Calculated properties

At the hybrid DFT (HSE06) level, the (010) facet of yttrium bismuth telluride Y₆Bi₅Te (space group C2/m, no. 12) (film 6.6 angstroms in thickness) shows an electron work function of 3.7 eV.

According to BEEF-vdW, the (110) surface of TiMnRhCo (space group F-43m) (6.3 Å film) has an electron work function of 4.7 eV.

At the hybrid DFT (HSE06) level, a neutral Co antisite on the C site in lanthanum cobalt copper carbide La₂CoCuC (space group P4/mmm, no. 123) (pure-element reservoirs, 30-atom supercell) (remark: doubtful: it includes the strain energy of another functional's geometry) shows a formation energy of 3.2 eV.

At the vdW-DF level, Sr3ZnIn (space group Cmcm) (remark: doubtful: it includes the strain energy of another functional's geometry) shows a formation enthalpy of -0.4 eV per atom.

At the HISS level, the neutral P vacancy (next to 1 Nb and 5 Ta) in tantalum niobium tungsten phosphide Ta₄NbWP₆ (space group Imm2, no. 44) (36-atom host supercell) shows an electronic density of states near the Fermi level (within about 0.4 eV) of 0.273 states/eV per atom.

At the hybrid DFT (HSE06) level, the (010) facet of Al₂Cu intermetallic (space group P2₁/m, no. 11) (film 9.7 angstroms in thickness) (remark: doubtful) shows an electronic density of states near the Fermi level (within about 0.2 eV) of 0.244 states/eV per atom.

According to DFT-PBEsol, the (112̄0) facet of Pt₃Pd₂Zn₄ intermetallic (space group P3̄m1, no. 164) (film 6.4 angstroms in thickness) has an electron work function of 5.1 eV.

According to DFT-PBEsol, the (112̄0) facet of lithium radium iron fluoride LiRaFeF₆ (space group P312, no. 149) (film 5.3 angstroms in thickness) has a net magnetic moment μ of 0.6 μ_B/atom.

According to LDA+U, the calcium copper platinum oxide CaCuPtO₄ (space group Imma, no. 74) has a largest local magnetic moment (spin contribution) of 0.610 μB.

According to DFT (LDA), the (100) facet of HfGe₂BiO₈ (space group I4̄m2, no. 119) (film 3.4 angstroms in thickness) has an electron work function of 7.3 eV.

According to DFT (r2SCAN), the (112̄0) facet of strontium gold phosphide SrAuP (space group P6₃/mmc, no. 194) (film 6.5 angstroms in thickness) has a γ_surf of 0.9 J m-2.

At the r2SCAN+D3(BJ)+SOC level, TiNb2N3 (space group P-6m2) shows an electronic density of states near the Fermi level (within about 0.2 eV) of 0.385 states/eV per atom.

At the TASK level, a Se-for-Zn substitution in ZnGeO₃ ilmenite (1 out of 8) shows a theoretical E_gap (HOMO-LUMO) of 2.256 eV.

At the hybrid DFT (HSE06) level, a Ba-for-Ti substitution in C15 TiCo₂ (1 out of 8) shows an electronic density of states near the Fermi level (within about 0.4 eV) of 0.792 states/eV per atom.

According to DFT-PBEsol, Zn substituting for Al (site 2 of 2) in TaCo4Al3 (space group I4/mmm) (1 in 12) has an electronic density of states near the Fermi level (within about 0.4 eV) of 0.523 states/eV per atom and a largest local magnetic moment (spin contribution) of 0.586 μB.

According to DFT (LDA), the (100) surface of BeZnSn2As4 (space group I-4) (14.3 Å film) has an ionization potential (IP) of 5.0 eV.

At the DFT-PBEsol level, Na substituting for Ca in CaPtGe (space group P213) (1 in 8) shows a lattice parameter a of 6.438 angstrom, a mean distance between the dopant and its 20 nearest neighbours of 3.610 angstrom and a volumetric strain based on volume per atom of 0.289 %.

According to hybrid DFT (HSE06), Rb substituting for Cs (site 2 of 2) in Cs2GeSe4 (space group C2/m) (1 in 12) has a ΔE_sub of 0.2 eV.

At the DFT (LDA) level, a sheet of TaPtTe5 (space group Cmcm) (1 layer) shows an electronic density of states near the Fermi level (within about 0.2 eV) of 0.281 states/eV per atom.

According to DFT (r2SCAN), a P-for-C substitution (site 5 of 5) in Si₆C₅Ge (space group Pm, no. 6) (doped with 20% phosphorus) has an electronic density of states near the Fermi level (within about 0.4 eV) of 0.127 states/eV per atom.

According to optPBE-vdW, the (112̄0) facet of SnSi₃C (space group R3m, no. 160) (film 7.4 angstroms in thickness) (remark: doubtful: it includes the strain energy of another functional's geometry) has a γ_surf of 0.8 J m-2.

At the PBEsol+D3 level, the neutral In vacancy (site 8 of 8) in a sheet of ordered InSe₀.₇₅S₀.₂₅ (32-atom host supercell) (remark: doubtful) shows an ionization potential (IP) of 5.7 eV.

According to PET-OMAD-S (machine-learned potential), Ag₂Al intermetallic (space group P4/nmm, no. 129) has a formation enthalpy of 0.0 eV per atom.

At the DFT-PBEsol level, the (101̄0) facet of wurtzite LiBr (space group P6₃mc, no. 186) (film 14.3 angstroms in thickness) shows a mean distance to the closest neighbouring atom of 2.469 angstrom, a film thickness measured between the outermost atomic centers of 12.16 angstrom and a smallest interatomic separation of 2.392 angstrom.